O-deficient site (V_O) with 2 H added, close to the monoclinic HfO2(001)/a-SiO2 interface (interface 1, 0.2 Å deep in the monoclinic HfO2) was studied in hybrid DFT (HSE06) (remark: one site in one model; includes a wider rearrangement of the stack; not checked against measurements), where its Eb relative to 2 free H atoms (positive if bound), at fixed charge q = +1 equals 5.30 eV.
Within DFT (r2SCAN), an O vacancy with added 2 H near the interface of GeO2 on Ge(001) (0.4 Å into the amorphous GeO2 from interface 1) (remark: one site in one model; not checked against measurements) is found to have an Eb relative to 2 free H atoms (positive if bound), at fixed charge q = +2 of 5.78 eV, an Eb relative to 2 free H atoms (positive if bound), at fixed charge q = +1 of 5.24 eV, an Eb relative to 2 free H atoms (positive if bound), at fixed charge q = 0 of 5.36 eV, an Eb relative to 2 isolated H atoms (Eb > 0 if bound), EF at the valence band maximum of Ge of 5.36 eV, an energy gained on binding 2 isolated hydrogen atoms, Fermi level at mid-gap of Ge of 5.36 eV and a binding energy relative to 2 free H atoms (positive if bound), Fermi level at the CBM of Ge of 5.36 eV.
Within hybrid DFT (HSE06), a Ga-site vacancy with 2 H atoms added, near the interface of Al2O3 on (0001) GaN (3.4 Å deep in GaN, interface 1, Ga-face (0001) GaN/Al2O3) (remark: one site in one model; the defect moves or rebonds away from this site; includes a wider rearrangement of the stack; not checked against measurements) is found to have an Eb relative to 2 free H atoms (positive if bound), at fixed charge q = +4 of 7.57 eV, an Eb relative to 2 free H atoms (positive if bound), at fixed charge q = +3 of 7.59 eV, an Eb relative to 2 free H atoms (positive if bound), at fixed charge q = +2 of 8.00 eV, an Eb relative to 2 free H atoms (positive if bound), at fixed charge q = +1 of 9.27 eV and a binding energy of 2 H atoms with respect to free atoms, positive for bound, Fermi level at the middle of the GaN band gap of 9.07 eV.